{"compound": "Sr2Si5N8", "space_group": "Pmn21", "system": "(100) surface, ending in half a plane of Si2N4 over Sr2Si3N4", "method": "r2SCAN", "offset of occupied surface levels above the VB edge [eV]": 0.12, "bulk CBM minus lowest unoccupied surface-state energy [eV]": 0.91, "mean of the two principal surface stresses (tension positive) [N/m]": -0.5}
{"compound": "potassium lanthanum hexacyanoferrate(II)", "space_group": "P-31c", "system": "(10-12) slab, N termination above N (out of C2N), 2 C (out of C2N) and N", "method": "r2SCAN", "offset of occupied surface levels above the VB edge [eV]": 0.57, "bulk CBM minus lowest unoccupied surface-state energy [eV]": 0.60, "mean of the two principal surface stresses (tension positive) [N/m]": 0.4}
{"compound": "CaIrO3-type ferric oxide(011) slab", "system": "O termination above O and O", "method": "r²SCAN+U", "offset of occupied surface levels above the VB edge [eV]": 0.16, "mean of the two principal surface stresses (tension positive) [N/m]": 3.1}
{"compound": "delta′-strontium metasilicate(100) slab", "system": "O termination above O and Si", "method": "r2SCAN", "offset of occupied surface levels above the VB edge [eV]": 0.52, "bulk CBM minus lowest unoccupied surface-state energy [eV]": 0.41, "mean of the two principal surface stresses (tension positive) [N/m]": -0.4}
{"compound": "potassium dihydrogen phosphate(110) slab", "space_group": "Fdd2", "system": "H termination above HO2", "method": "r2SCAN", "offset of occupied surface levels above the VB edge [eV]": 0.36, "bulk CBM minus lowest unoccupied surface-state energy [eV]": 0.13, "mean of the two principal surface stresses (tension positive) [N/m]": 0.1}
{"compound": "Ti2La2SiO9(100) slab", "space_group": "C2/m", "system": "O termination above La", "method": "r2SCAN", "offset of occupied surface levels above the VB edge [eV]": 0.23, "mean of the two principal surface stresses (tension positive) [N/m]": 1.2}
{"compound": "BaCa6O17P4(11-20) slab", "space_group": "R-3m", "system": "2 Ca termination above 4 O", "method": "r2SCAN", "offset of occupied surface levels above the VB edge [eV]": 0.38, "mean of the two principal surface stresses (tension positive) [N/m]": 0.1}
{"compound": "cation-ordered orthorhombic zinc titanium nitride(100) slab", "system": "ZnTiN2 termination above ZnTiN2", "method": "r2SCAN", "offset of occupied surface levels above the VB edge [eV]": 0.31, "bulk CBM minus lowest unoccupied surface-state energy [eV]": 0.66, "mean of the two principal surface stresses (tension positive) [N/m]": -0.2}
{"compound": "yttrium indium oxide(121) slab", "space_group": "Pnma", "system": "O termination above 2 O", "method": "r2SCAN", "offset of occupied surface levels above the VB edge [eV]": 0.43, "bulk CBM minus lowest unoccupied surface-state energy [eV]": 0.37, "mean of the two principal surface stresses (tension positive) [N/m]": 1.4}
{"compound": "gamma-tantalum oxynitride(100) slab", "system": "N termination above Ta", "method": "r2SCAN", "offset of occupied surface levels above the VB edge [eV]": 0.11, "mean of the two principal surface stresses (tension positive) [N/m]": 0.7}
{"compound": "SrCu2Se2O6Cl2(101) slab", "space_group": "P2_1", "system": "Cl termination above CuCl, SeO and SrO", "method": "r2SCAN", "offset of occupied surface levels above the VB edge [eV]": 0.54, "mean of the two principal surface stresses (tension positive) [N/m]": 0.0}
{"compound": "BiAsO4", "space_group": "I41/a", "system": "(001) surface, ending in 2 O over BiAs", "method": "r2SCAN", "offset of occupied surface levels above the VB edge [eV]": 0.26, "mean of the two principal surface stresses (tension positive) [N/m]": 1.5}
{"compound": "BaSr2TiO5", "space_group": "Immm", "system": "(100) surface, ending in BaSr2TiO5 over BaSr2TiO5", "method": "r2SCAN", "offset of occupied surface levels above the VB edge [eV]": 0.53, "bulk CBM minus lowest unoccupied surface-state energy [eV]": 0.21, "mean of the two principal surface stresses (tension positive) [N/m]": 1.0}
{"compound": "AlIn2N3(100) slab", "space_group": "Cmc2_1", "system": "In termination above N", "method": "r2SCAN", "offset of occupied surface levels above the VB edge [eV]": 0.14, "mean of the two principal surface stresses (tension positive) [N/m]": 0.6}
{"compound": "pinchite (Hg5O4Cl2)", "system": "(010) slab, a half layer of Hg termination above Cl", "method": "r2SCAN", "offset of occupied surface levels above the VB edge [eV]": 0.22, "mean of the two principal surface stresses (tension positive) [N/m]": -0.6}
{"compound": "SrMgAsF", "space_group": "P4/nmm", "system": "(100) surface, ending in SrMgAsF over SrMgAsF", "method": "r2SCAN", "offset of occupied surface levels above the VB edge [eV]": 0.28, "mean of the two principal surface stresses (tension positive) [N/m]": -0.5}
{"compound": "Ni3Sb4O6F6(100) slab", "space_group": "I-43m", "system": "a half layer of O2F2 termination above 2 Sb", "method": "r²SCAN+U", "offset of occupied surface levels above the VB edge [eV]": 0.46, "mean of the two principal surface stresses (tension positive) [N/m]": 1.0}
{"compound": "RhTe6Br3(02-21) slab", "space_group": "R-3c", "system": "2 Te termination above Te", "method": "r²SCAN+rVV10", "offset of occupied surface levels above the VB edge [eV]": 0.46, "mean of the two principal surface stresses (tension positive) [N/m]": 0.3}
{"compound": "Hf3Sr2O8(110) slab", "space_group": "C2/m", "system": "O termination above O and Sr", "method": "r2SCAN", "offset of occupied surface levels above the VB edge [eV]": 0.42, "bulk CBM minus lowest unoccupied surface-state energy [eV]": 0.19, "mean of the two principal surface stresses (tension positive) [N/m]": 0.6}
{"compound": "Al2B3O8H(001) slab", "space_group": "Pnma", "system": "O termination above 2 Al", "method": "r2SCAN", "offset of occupied surface levels above the VB edge [eV]": 1.27, "bulk CBM minus lowest unoccupied surface-state energy [eV]": 0.18, "mean of the two principal surface stresses (tension positive) [N/m]": 0.8}
{"compound": "BaSn(AsO4)2", "space_group": "C2/m", "system": "(100) surface, ending in O over O", "method": "r2SCAN", "offset of occupied surface levels above the VB edge [eV]": 1.22, "bulk CBM minus lowest unoccupied surface-state energy [eV]": 0.18, "mean of the two principal surface stresses (tension positive) [N/m]": 0.8}
{"compound": "Sr5(PO4)3F", "space_group": "P63/m", "system": "(0001) surface, ending in half a plane of Sr over 3 O", "method": "r2SCAN", "offset of occupied surface levels above the VB edge [eV]": 0.19, "mean of the two principal surface stresses (tension positive) [N/m]": 0.3}
{"compound": "NbLi5O5(110) slab", "space_group": "C2/m", "system": "a half layer of O termination above 2 Li", "method": "r2SCAN", "offset of occupied surface levels above the VB edge [eV]": 0.16, "mean of the two principal surface stresses (tension positive) [N/m]": 0.4}
{"compound": "CdSiN2(110) slab", "space_group": "I-42d", "system": "N termination above CdSi", "method": "r2SCAN", "offset of occupied surface levels above the VB edge [eV]": 0.20, "bulk CBM minus lowest unoccupied surface-state energy [eV]": 0.10, "mean of the two principal surface stresses (tension positive) [N/m]": 0.5}
{"compound": "Gd2Ge2O7", "space_group": "C2/m", "system": "(010) surface, ending in Gd over 2 O", "method": "r2SCAN", "offset of occupied surface levels above the VB edge [eV]": 0.38, "bulk CBM minus lowest unoccupied surface-state energy [eV]": 0.20, "mean of the two principal surface stresses (tension positive) [N/m]": 0.5}
{"compound": "TiHf2Ba3O9(10-12) slab", "space_group": "P-3m1", "system": "a half layer of O termination above Ba3Hf2TiO3", "method": "r2SCAN", "offset of occupied surface levels above the VB edge [eV]": 0.52, "mean of the two principal surface stresses (tension positive) [N/m]": -0.1}
{"compound": "Ta3O7F(100) slab", "space_group": "Cmmm", "system": "2 O termination above Ta3O3F", "method": "r2SCAN", "offset of occupied surface levels above the VB edge [eV]": 0.47, "mean of the two principal surface stresses (tension positive) [N/m]": 3.3}
{"compound": "Zn2Ge3O8", "space_group": "P4332", "system": "(110) surface, ending in half a plane of Ge2O4 over 2 O", "method": "r2SCAN", "offset of occupied surface levels above the VB edge [eV]": 1.05, "mean of the two principal surface stresses (tension positive) [N/m]": -0.6}
{"compound": "Mn2Ba2As2O(001) slab", "space_group": "C2/m", "system": "Ba termination above As", "method": "r2SCAN", "offset of occupied surface levels above the VB edge [eV]": 0.22, "mean of the two principal surface stresses (tension positive) [N/m]": 0.8}
{"compound": "LaNb7O19", "space_group": "P321", "system": "(10-10) surface, ending in 2 O over O and 3 O", "method": "r2SCAN", "offset of occupied surface levels above the VB edge [eV]": 0.20, "mean of the two principal surface stresses (tension positive) [N/m]": 2.9}
{"compound": "silicon pyrophosphate(10-10) slab", "space_group": "P6_3/m", "system": "2 O (out of P2O3) termination above P2O (out of P2O3) and 2 O", "method": "r2SCAN", "offset of occupied surface levels above the VB edge [eV]": 2.37, "mean of the two principal surface stresses (tension positive) [N/m]": 1.0}
{"compound": "YBiO4", "space_group": "P2/c", "system": "(111) surface, ending in half a plane of O over O, half a plane of O and O", "method": "r2SCAN", "offset of occupied surface levels above the VB edge [eV]": 1.10, "mean of the two principal surface stresses (tension positive) [N/m]": -0.2}